Within DFT-r2SCAN, La2Mg3Cu2Al in Cm is found to have a mean atoms-in-molecules (AIM) charge on La of 1.08 e, a mean atoms-in-molecules (AIM) charge on Mg of 1.02 e, a mean atoms-in-molecules (AIM) charge on Cu of -2.38 e and a mean atoms-in-molecules (AIM) charge on Al of -0.45 e.

RbCeNiS3 in Cmcm was studied in r²SCAN+rVV10, where its formation energy per atom equals -1.56 eV atom⁻¹.

TlMgMnCl5 in C2/c was studied in r²SCAN+U+rVV10, where its volume per atom equals 26.1 Å3/atom.

Y2Pt4SnGe3 in P-4m2 was studied in DFT-r2SCAN, where its 400–700 nm absorption cross section per volume of a sphere in water in the small-particle limit equals 19 μm²/μm³ and its 700–1350 nm absorption cross section per volume of a sphere in water in the small-particle limit equals 7.0 μm²/μm³.

Within DFT-HSE06, Ca3HgF8 in Pm-3m is found to have a calculated band gap of 5.34 eV.

LiSrRu2O8 in C2/m was studied in DFT-r2SCAN, where its number of electrons in occupied 4d states per Ru atom equals 5.3, its band center ε_4d − E_F of occupied Ru states equals -6.48 eV, its number of electrons in occupied 2p states per O atom equals 4.8 and its band center ε_2p − E_F of occupied O states equals -4.15 eV.

calcite-type gallium orthoborate in R-3c was studied in DFT-r2SCAN, where its shear modulus equals 117 GPa, its modulus of elasticity equals 297 GPa, its Poisson's ratio ν equals 0.27, its density equals 4.98 g/cm³, its bulk modulus equals 208 GPa and its Ranganathan–Ostoja-Starzewski anisotropy index equals 0.42.

Within DFT-r2SCAN, Mg6PdPt2 in P-3m1 is found to have an unscreened Drude ħω_p of 6.23 eV, a minimum unscreened ħω_p over polarizations of 5.79 eV, a ħω of the lowest plasmon of 13.12 eV, a LSPR quality factor −ε′/ε″ (λ = 633 nm) of 0.94, an opaque-surface solar absorptance α_sol of 27 % and a luminous transmittance of a 10 nm thick film of 37 %.

Pb2ZnO2I2 in C2/m was studied in r²SCAN+rVV10, where its NN Zn–O separation equals 1.89 Å, its NN Pb–O separation equals 2.35 Å and its NN Zn–I separation equals 3.07 Å.

Nb4C2BiAs in P-6m2 was studied in DFT-r2SCAN, where its 400–700 nm absorption cross section per volume of a sphere in water in the small-particle limit equals 14 μm²/μm³ and its 700–1350 nm absorption cross section per volume of a sphere in water in the small-particle limit equals 4.2 μm²/μm³.

Within r²SCAN+rVV10, K4Ac3US8 in R-3m is found to have an energy above the convex hull of 12 meV per atom, an atomization energy per atom of 4.94 eV atom⁻¹, a density of 4.64 g/cm³ and a ΔH_f (incl. SOC) of -2.068 eV atom⁻¹.

Within r²SCAN+U, GeV(BO3)2 in R-3 is found to have a mean local plus induced spin moment per V atom of 3 μB.

Within DFT-r2SCAN, CaScPt2Ga4 in Amm2 is found to have a shear modulus of 47.2 GPa, a modulus of elasticity of 123 GPa, a Poisson's ratio ν of 0.31, a density of 8.82 g/cm³, a bulk modulus of 104 GPa and a Ranganathan–Ostoja-Starzewski anisotropy index of 0.85.

Na3Y2MnS6 in C2/m was studied in DFT-r2SCAN, where its net spin moment equals 0.33 μB/atom.

Within DFT-HSE06, Cu3MnSe2S2 in Cmm2 is found to have a calculated band gap of 0.55 eV.

Ba2AmRuO6 in Fm-3m was studied in DFT-r2SCAN, where its net spin moment equals 0.30 μB/atom.

Within r²SCAN+rVV10, dicesium mercury tetrabromide (Cs2HgBr4) in P21/c is found to have a calculated min. direct gap (incl. SOC) of 2.83 eV.

Within DFT-r2SCAN, Pd4InGe in Pnma is found to have a number of electrons in occupied 4s states per Ge atom of 1.4, a band center ε_4s − E_F of occupied Ge states of -9.41 eV, a number of electrons in occupied 4p states per Ge atom of 2.7 and a band center ε_4p − E_F of occupied Ge states of -4.29 eV.

Tl2PbNpF8 in I-4m2 was studied in DFT-r2SCAN, where its energy above the convex hull equals 20 meV per atom, its atomization energy per atom equals 4.48 eV atom⁻¹, its density equals 7.72 g/cm³ and its ΔH_f (incl. SOC) equals -2.885 eV atom⁻¹.

Within DFT-r2SCAN, Ni2ZnAl2 in P4/mbm is found to have an average Bader volume of Ni of 18.4 Å^3, an average Bader volume of Zn of 13.9 Å^3 and an average Bader volume of Al of 6.4 Å^3.

Cs2Ga2As2O in C2/m was studied in r²SCAN+rVV10 shifted to the HSE06 gap, where its long-wavelength refractive index equals 2.57, its optical permittivity ε_opt equals 6.61, its optical constant n at 589 nm equals 2.92, its birefringence in the long-wavelength limit equals 0.456, its birefringence Δn at 589 nm equals 0.878 and its direct absorption onset at α = 1 μm⁻¹ equals 2.10 eV.

AuNpO2(TeO3)2 in C2/m was studied in r²SCAN+rVV10, where its formation energy per atom equals -1.48 eV atom⁻¹.

LiPaCS in R-3m was studied in DFT-r2SCAN, where its volume per atom equals 16.8 Å3/atom.

BaPb2Ti2O7 in R32 was studied in r²SCAN shifted to the HSE06 gap with spin–orbit coupling, where its long-wavelength refractive index equals 1.99, its optical permittivity ε_opt equals 3.95, its optical constant n at 589 nm equals 2.05, its birefringence in the long-wavelength limit equals 0.115, its birefringence Δn at 589 nm equals 0.132 and its V_d equals 22.